Simulation summary

The reaction O-[C3H9Si]* + AlEt3 → O-AlEt2* + [C3H9Si]Et (AlEt3 = triethylaluminium) at a full inhibitor layer of (dimethylamino)trimethylsilane (bound by SiMe3(NMe2) + H* → SiC3H9* + C2H7N; 2.8 per nm²), less one molecule per cell, on OH-terminated amorphous SiO2 (4.1 OH nm⁻²) (1.45 nm² cell) was studied in HSE06-D3(BJ)//r²SCAN+rVV10 (remark: not checked against measurements; one patch of a glass that a learned potential made; the slab has a lower form), where its transition-state energy relative to the separated reactants equals 1.32 eV, its surface reaction barrier starting from the adsorbed state equals 2.39 eV, its ΔE_rxn (separated reactants → adsorbed products) equals -1.38 eV and its overall reaction energy, separated reactants to separated products equals -1.03 eV. Within rev-vdW-DF2 with HSE06 band edges, Er on Al's site in zinc-blende AlAs in F-43m (with the pure elements as reservoirs) (remark: the guest's 4f shell is frozen; not checked against measurements) is found to have a midgap formation energy of 0.17 eV and a lowest-formation-energy charge state at midgap of 0.00 e. The reaction O-H* + Ta(NMe2)5 → O-Ta(NMe2)4* + HNMe2 (first ligand exchange) on amorphous HfO2 with a surface OH concentration of 6.7 per nm² (1.19 nm² cell) was studied in RPBE//r²SCAN+rVV10 (remark: r2SCAN+rVV10 missed its lab check on barriers; a barrierless path may exist; a more strongly bound state lies off this path; one patch of a glass that a learned potential made), where its barrier height referenced to the adsorbed state equals 1.13 eV. Within optB88-vdW//rev-vdW-DF2, the conversion of adsorbed CH3C(C)C(C)CHCHCC and adsorbed oxygen into adsorbed CH2C(C)C(C)CHCHCC and adsorbed OH on Ru(0001) (remark: the same calculation in rev-vdW-DF2 missed its lab check) is found to have an activation barrier from reactants adsorbed at infinite separation of 1.34 eV. As substituting for Si at the coincidence interface of C54 TiSi2(001) with bcc Ta(110) (one solute atom per 1.18 nm², matched at 6:15 surface cells, rotated by 10.7°, Ta strained by 1.6% and 0.2%, with a the shortest axis and c the longest) was studied in PBEsol (remark: the same calculation in r2SCAN missed its lab check; an idealized interface, with no sites tried inside the Ta; the conductor would break within itself first), where its Rice-Wang change in work of separation per solute atom, solute on the Ta fracture surface (negative if embrittling) equals -0.28 eV. Pbca ZrO2 doped with 3.12% Sn on the cation sublattice plus 3.12% uncompensated vacancies on the O sublattice (stress-free, one quasi-random Zr31SnO62 cell) was studied in HSE06 on r²SCAN+rVV10 geometries (remark: not checked against measurements), where its HOMO energy relative to the polar Pca2_1 phase, anion-aligned equals 0.32 eV and its conduction band edge relative to that of the polar Pca21 phase, with levels aligned at the anions equals -0.04 eV. an isolated pair of neutral B and Pb atoms (lowest electronic state found, relative to the separate atoms) was studied in scalar-relativistic r²SCAN (remark: not checked against measurements), where its interaction energy at a separation of 0.2 Å equals 6523.5 eV, its interaction energy at a separation of 0.25 Å equals 4059.8 eV, its interaction energy at a separation of 0.3 Å equals 2679.2 eV, its interaction energy at a separation of 0.35 Å equals 1824.6 eV, its interaction energy at a separation of 0.4 Å equals 1282.9 eV and its interaction energy at a separation of 0.45 Å equals 930.9 eV. Within ωB97M-V/SMD//B3LYP-D4, the second intermediate in the aqueous cleavage of the Si-N bond of Si(NH2)2(OH)-NHSiH3 (a cluster model of silicon nitride) by HF with H3O⁺ (3 further explicit waters, etchant at 1 mol/L, its parts already together, associative path; at this point: adduct) is found to have a Si(central)–N(leaving) Wiberg index of 0.80, an IAO charge on the central Si atom of 1.84 e, an IAO charge q(N) of the leaving atom of -1.19 e and a Wiberg bond index of the newly formed Si–F bond of 0.58.